First-principles data

r²SCAN+rVV10 run on triclinic Ca4HfSi4O14·5H2O [P1] finished: B_0 = 87 GPa
r²SCAN+rVV10 run on trigonal Rh2SbTe6 [P-31c], spin-unpolarized finished: V/N = 26.2 Å^3/atom
r²SCAN+U run on monoclinic CrTc2O2F7 [C2] finished: B_0 = 39 GPa
r²SCAN+U run on monoclinic Rb3LiMn2ScF11 [C2/m] finished: density = 3.96 g/cc, E_compound − E_competing phases = 27 meV per atom
r²SCANh run on orthorhombic Li3Mg2Ni2RuO8 [Cmm2] finished: largest local moment = 1.63 Bohr magnetons, net magnetization = 0.00 T, energy change from FM to the most stable non-FM ordering = -58 meV per magnetic atom
HSE06+D3 run on rhombohedral Zr3Sb2S8 [R-3m] finished: density = 4.33 g/cc
DFT (PBEsol) run on tetragonal LaCoC [P4_2/mmc] finished: ω_ln = 15.3 meV, twice the first moment of the Eliashberg function α²F(ω) = 296 meV²
r²SCAN+rVV10 run on monoclinic V3Sb4 [C2/m] finished: density = 7.14 g/cc, crystal binding energy relative to isolated atoms = 3.83 eV/atom, electronic DOS g(E_F) = 0.275 per eV per atom
r²SCAN+U+V (U and V by linear response) run on tetragonal Cr3S4 [I4_1/amd], element: Cr finished: band gap calculated with r²SCAN+U+V = 0.91 eV
r²SCAN+rVV10 run on orthorhombic Rb2K2ZrPo4 [Pnma] finished: density = 4.65 g/cc, E_compound − E_competing phases = -6 meV per atom, crystal binding energy relative to isolated atoms = 3.16 eV/atom
DFT (r2SCAN) run on tetragonal Zr3W2N3 [P4/nmm] finished: formation energy = -1.44 eV/atom
DFT (r2SCAN) run on Hf4Ni5Sn4 [P-43m] finished: computed VBM–CBM gap = 0.00 eV
r²SCAN+rVV10 run on orthorhombic AlZrMoS5 [Pca2_1] finished: density = 3.73 g/cc, E_compound − E_competing phases = 129 meV per atom, crystal binding energy relative to isolated atoms = 5.12 eV/atom
DFT (r2SCAN) run on Sr3Sc2P4 [C2/c] finished: computed VBM–CBM gap = 1.78 eV
the RPA on a second structure type (on r²SCAN's orbitals) run on rhombohedral HgSnBi2 [R-3m], type: chalcopyrite finished: chalcopyrite-phase relative energy from the random phase approximation (RPA) = 65 meV per atom, absolute RPA energy difference relative to the chalcopyrite structure = 65 meV per atom
DFT (r2SCAN) run on TbInSiO5 [P21/c] finished: V/N = 13.6 Å^3/atom